Q: What does DFT-r2SCAN give for a neutral Se vacancy in Sc2Te2Se (P63/mmc) (Se-rich)?
A: The defect formation energy is 4.65 eV.

Task: estimate the r2SCAN+rVV10 result for a neutral Se vacancy in Sr3PbSe4 (I4/mmm) (Se-rich).
Answer: defect formation energy 4.17 eV